{"formula": "ZnO", "case": "complex formed by Ag substituting for Zn and Si substituting for Zn, charge +2, C1 symmetry, atom: the defect's Si, with 4 O as neighbours", "xc": "r2SCAN", "maximum eigenvalue of the atom's 3×3 on-site Hessian block (all other atoms frozen) [eV/Å²]": 43.4, "second-largest eigenvalue of the single-atom Hessian (all other atoms frozen) [eV/Å²]": 37.9, "on-site force constant along the softest direction (all other atoms fixed) [eV/Å²]": 37.2}
{"formula": "cubic Y2O3", "case": "complex formed by a missing Y atom and H at an interstitial site, charge -2, C1 symmetry, atom: the defect's H, with 1 O as neighbours", "xc": "r2SCAN", "maximum eigenvalue of the atom's 3×3 on-site Hessian block (all other atoms frozen) [eV/Å²]": 44.7, "second-largest eigenvalue of the single-atom Hessian (all other atoms frozen) [eV/Å²]": 2.39, "on-site force constant along the softest direction (all other atoms fixed) [eV/Å²]": 1.33, "ΔZPE (H − D, harmonic approximation) [meV]": 86}
{"formula": "A-type La2O3", "case": "complex formed by Si substituting for La and H at an interstitial site, charge -2, C1 symmetry, atom: the defect's H, with 5 La and 7 O as neighbours", "xc": "r2SCAN", "remark": "the structure may be metastable in r2SCAN", "maximum eigenvalue of the atom's 3×3 on-site Hessian block (all other atoms frozen) [eV/Å²]": 4.35, "second-largest eigenvalue of the single-atom Hessian (all other atoms frozen) [eV/Å²]": 3.00, "on-site force constant along the softest direction (all other atoms fixed) [eV/Å²]": 2.25, "ΔZPE (H − D, harmonic approximation) [meV]": 50}
{"formula": "HfZrO4", "sg": "Pc", "case": "complex formed by La substituting for Zr and H at an interstitial site, polar orthorhombic phase, Hf and Zr in alternate (001) planes, charge 0, C1 symmetry, atom: the defect's H, with 1 O, 1 Hf, 1 Zr and 1 La as neighbours", "xc": "r2SCAN", "maximum eigenvalue of the atom's 3×3 on-site Hessian block (all other atoms frozen) [eV/Å²]": 45.1, "second-largest eigenvalue of the single-atom Hessian (all other atoms frozen) [eV/Å²]": 3.09, "on-site force constant along the softest direction (all other atoms fixed) [eV/Å²]": 1.59, "ΔZPE (H − D, harmonic approximation) [meV]": 89}
{"formula": "Ge", "case": "complex formed by substitutional Bi and substitutional P, at the measured lattice, charge 0, C3v symmetry, atom: the defect's P, with 3 Ge as neighbours", "xc": "r2SCAN", "maximum eigenvalue of the atom's 3×3 on-site Hessian block (all other atoms frozen) [eV/Å²]": 12.6, "second-largest eigenvalue of the single-atom Hessian (all other atoms frozen) [eV/Å²]": 12.6, "on-site force constant along the softest direction (all other atoms fixed) [eV/Å²]": 2.95}
{"formula": "GaN", "case": "complex formed by B substituting for Ga and a missing Ga atom, charge -2, C1 symmetry, atom: the defect's B, with 4 N as neighbours", "xc": "r2SCAN", "remark": "the defect has a further local mode, which wasn't calculated", "maximum eigenvalue of the atom's 3×3 on-site Hessian block (all other atoms frozen) [eV/Å²]": 19.1, "second-largest eigenvalue of the single-atom Hessian (all other atoms frozen) [eV/Å²]": 16.0, "on-site force constant along the softest direction (all other atoms fixed) [eV/Å²]": 13.8}